First-principles data

Ag4TeO4S (P213), Mn substituting for Ag (6-fold site), 1 in 16; DFT-HSE06 (remark: doubtful: the moment doesn't fit the electron count, so bands are partly filled on this k-mesh); calculated max. energy gap near EF 1.153 eV; calculated gap between the highest occupied and lowest unoccupied levels 0.000 eV; total spin moment ms of the cell 4.25 μ_B; maximum local spin moment 4.207 μ_B
ZrGeO4 (I41/a), Rh substituting for Zr, 1 in 8; DFT-r2SCAN; calculated max. energy gap near EF 1.441 eV; calculated gap between the highest occupied and lowest unoccupied levels 0.433 eV
Cd3ZnS3Te (P3m1), neutral Te-on-S antisite (next to 4 Cd), 32-atom cell; DFT-HSE06; calculated max. energy gap near EF 0.748 eV; calculated gap between the highest occupied and lowest unoccupied levels 0.748 eV
orthorhombic indium tin molybdenum oxide In2SnMoO8 (Cmmm), neutral indium vacancy (VIn), 24-atom supercell; DSH (remark: doubtful); calculated max. energy gap near EF 2.592 eV
monoclinic NiS6F2 (C2/m), fluorine-site oxygen (OF), 1 of 8 replaced; rVV10 (remark: doubtful); calculated max. energy gap near EF 0.318 eV
cubic TiRhCuSn intermetallic (F-43m); revPBE0; calculated max. energy gap near EF 0.901 eV; calculated gap between the highest occupied and lowest unoccupied levels 0.901 eV
cubic cesium strontium cadmium chloride Cs2SrCdCl6 (Fm-3m), neutral strontium vacancy (VSr), 40-atom supercell; DFT-HSE06; calculated max. energy gap near EF 5.094 eV; calculated gap between the highest occupied and lowest unoccupied levels 0.000 eV; total spin moment ms of the cell 2 μ_B; maximum local spin moment 0.175 μ_B
monoclinic Sn4Pb4Se3Te5 (Cm), lead-site germanium (GePb) (site 1 of 3), 1 of 8 replaced; DFT-r2SCAN; calculated max. energy gap near EF 0.643 eV; calculated gap between the highest occupied and lowest unoccupied levels 0.643 eV
tetragonal Sc2Sr3O5Te (P4/mmm), oxygen-site phosphorus (PO) (4-fold site), with 20% phosphorus; DFT-PBEsol; calculated max. energy gap near EF 0.499 eV; calculated gap between the highest occupied and lowest unoccupied levels 0.000 eV
trigonal barium manganese niobate (P-3m1), neutral oxygen vacancy (VO) (next to 2 Nb), 30-atom supercell; DFT-PBEsol (remark: doubtful: the moment doesn't fit the electron count, so bands are partly filled on this k-mesh); calculated max. energy gap near EF 0.845 eV; calculated gap between the highest occupied and lowest unoccupied levels 0.000 eV
tetragonal Tl5Te2Br (I4/mcm); DD-r2SCANH; calculated max. energy gap near EF 0.731 eV; calculated gap between the highest occupied and lowest unoccupied levels 0.731 eV
Sr2NbN3 (C2/c), P substituting for N (site 3 of 4), 1 in 12; DSH; calculated max. energy gap near EF 3.373 eV; calculated gap between the highest occupied and lowest unoccupied levels 3.373 eV
WN2 (Fd-3m), As substituting for N, 1 in 16; DFT-r2SCAN; calculated max. energy gap near EF 0.218 eV; calculated gap between the highest occupied and lowest unoccupied levels 0.218 eV
monoclinic lead cadmium sulfide PbCd5S6 (Pm), neutral cadmium vacancy (VCd) (site 3 of 5), 24-atom supercell; TASK; calculated max. energy gap near EF 2.116 eV; calculated gap between the highest occupied and lowest unoccupied levels 0.000 eV
chalcopyrite CdSiSb2, silicon-site gallium (GaSi), 1 of 8 replaced; DFT-HSE06; calculated max. energy gap near EF 0.824 eV; calculated gap between the highest occupied and lowest unoccupied levels 0.000 eV
triclinic zinc nitride ZnN6 (P1), zinc-site aluminum (AlZn), 1 of 4 replaced; BLYP+D3 (remark: doubtful: the cells may differ in a second way, such as a distortion that only some of them made, so their differences needn't come from the stated change); calculated max. energy gap near EF 2.134 eV; calculated gap between the highest occupied and lowest unoccupied levels 0.000 eV